[ωB97X-D3(BJ)] the gas-phase ligand exchange Mo(CH2CHCH2)4 + Al(CH3)3 → Mo(CH2CHCH2)3(CH3) + Al(CH2CHCH2)(CH3)2: Mo–C interatomic distance for the bond that reacts in the first reactant = 2.29 angstrom, first-reactant Mayer bond order for the Mo–C bond that undergoes reaction = 1.93, Mo partial charge in the first reactant (Hirshfeld scheme) = 0.48 e, r(Al-C) for the reacting bond of reactant 2 = 1.96 angstrom, Mayer's bond order for the reacting aluminum-carbon bond in the second-listed reactant = 1.05, Hirshfeld charge of the aluminum atom in the second reactant = 0.59 e
[ωB97X-D3(BJ)] homogeneous gas reaction in which MoCl5 and In(CH3)3 swap ligands to yield Mo(CH3)Cl4 and In(CH3)2Cl: length of the new molybdenum–carbon bond in the first reaction product = 2.09 angstrom, MBO of the newly formed Mo–C bond in product 1 = 1.12, charge on Mo in the first product from Hirshfeld population analysis = 0.66 e, newly formed In–Cl bond distance in product 2 = 2.36 angstrom, In–Cl Mayer bond order in the second product (new bond) = 0.92, Hirshfeld charge on In in the second product = 0.62 e
[ωB97X-D3(BJ)] reactant complex of the gas-phase ligand exchange MoHCp(CO)3 + AlCl3 → MoHCl(CO)3 + AlCpCl2, singlet: r(Mo–C) of the scissile bond = 2.28 angstrom, Mayer bond order for the molybdenum–carbon bond that undergoes cleavage in the reaction = 2.27, r(Al–Cl) of the scissile bond = 2.11 angstrom, Mayer bond order for the aluminum–chlorine bond that undergoes cleavage in the reaction = 1.10, Mo–Cl distance (bond formed in the reaction) = 3.96 angstrom, bond order (Mayer) of the Mo–Cl bond formed on going from reactants to products = 0.02